Simulation summary

According to DFT (PBEsol), Mo1 O2 in P4_2/mnm (keeping the PbO2 lattice) has a lowest optical-branch frequency at the BZ center (negative for an imaginary mode) of -185.8 1/cm.